| Compound | Case | Method | Remark | Final translational energy E<sub>f</sub> of scattered Ne [eV] | E<sub>f</sub>/E<sub>i</sub> of the scattered Ne [%] |
|---|---|---|---|---|---|
| NH<sub>2</sub>- and NH-containing a-Si<sub>3</sub>N<sub>4</sub> in a rearranged atomic configuration | one impact of a neutral 25 eV Ne atom, incident along the normal, aimed at a point 0.1 Å from the highest Si atom, on a line that passes 0.60 Å from H 0.7 Å above the top and 0.66 Å from N at the top, slab at 0 K | PBEsol molecular dynamics | not checked against measurements; one trajectory, not a mean; a learned potential made the glass | 3.95 | 15.8 |